r²SCAN+rVV10 predicts that the tetragonal ZnGa2S4(100)/kesterite Cu2ZnSnS4(100) interface has a minimum interfacial distance of 2.29 Å.

r²SCAN+rVV10 predicts that the monoclinic NbAs2(001)/orthorhombic LaYO3(100) interface has a minimum interfacial distance of 2.01 Å and an interfacial dipole energy of 1.68 eV.

r²SCAN+rVV10 predicts that the cubic LaZn(110)/fluorite CaF2(110) interface has a minimum interfacial distance of 2.60 Å and an interfacial dipole energy of 2.45 eV.

r²SCAN+rVV10 predicts that the rutile IrO2(100)/tetragonal ZrO2(100) interface has a minimum interfacial distance of 1.93 Å and an interfacial dipole energy of 2.03 eV.

r²SCAN+rVV10 gives the orthorhombic Mo2C(010)/trigonal SrSb2O6(10-11) interface a minimum interfacial distance of 1.92 Å.

r²SCAN+rVV10 gives the cubic TiN(100)/tetragonal CuBSe2(110) interface a minimum interfacial distance of 2.72 Å and an interfacial dipole energy of -1.07 eV.

r²SCAN+rVV10 gives C2/m Ni3Sn4(001) on Fm-3m CrN(100) a minimum interfacial distance of 1.95 Å and an interfacial dipole energy of 0.789 eV.

r²SCAN+rVV10 gives the orthorhombic V2B3(010)/δ-ZnCl2(010) interface a minimum interfacial distance of 2.28 Å.

r²SCAN+rVV10 gives the fcc Al(111)/hexagonal Si3N4(0001) interface a minimum interfacial distance of 1.90 Å and an interfacial dipole energy of -0.619 eV.

r²SCAN+rVV10 gives the bcc V(100)/brownmillerite Ba2In2O5(100) interface a minimum interfacial distance of 1.98 Å.

r²SCAN+rVV10 predicts that R3m NiS(02-21) on F-43m LiZnP(110) has a minimum interfacial distance of 2.27 Å and an interfacial dipole energy of 1.60 eV.

r²SCAN+rVV10 predicts that the trigonal Sc2C(0001)/monoclinic Y2SiO5(20-1) interface, fit 2 has a minimum interfacial distance of 2.19 Å and an interfacial dipole energy of 1.74 eV.

r²SCAN+rVV10 predicts that the orthorhombic Co2Si(001)/orthorhombic LaYO3(001) interface has a minimum interfacial distance of 1.74 Å.

r²SCAN+rVV10 predicts that the tetragonal Ti5Si4(100)/tetragonal YPO4(100) interface has a minimum interfacial distance of 1.96 Å and an interfacial dipole energy of 0.242 eV.

r²SCAN+rVV10 predicts that the tetragonal CuAl2(101)/tetragonal AlGaAs2(100) [zincblende (110)] interface has a minimum interfacial distance of 2.41 Å and an interfacial dipole energy of 0.182 eV.

r²SCAN+rVV10 predicts that R-3 Ba2BiSbO6(01-12) on Fm-3m NaBr(100) has a minimum interfacial distance of 2.25 Å.